Computed values

- oxygen vacancy in a metal-insulator-metal structure with amorphous HfO2 and Pt(111) electrodes, 2.1 Å from the electrode's outer plane at interface 1, at a site bonded to 2 Hf + 1 Pt, 9.9×10¹³ per cm²: HSE06 hybrid DFT (remark: one site in one model; includes a wider rearrangement of the stack; run without spin; not checked against measurements) defect formation energy at the electrode Fermi level, referenced to O2 molecules 1.97 eV, O scavenging energy with the electrode interior taking up this site's O interstitially (negative = energy gain) 2.93 eV
- La on Al's site in a stack of amorphous Al2O3 between Mo(110) electrodes with 6.2 more O per nm², 2.4 Å from the electrode's outer plane at interface 1, at a site bonded to 5 O, 8.9×10¹³ per cm²: DFT (PBEsol) (remark: one site in one model; not checked against measurements) formation energy at the electrode's Fermi level (against double hcp La and fcc Al) 0.25 eV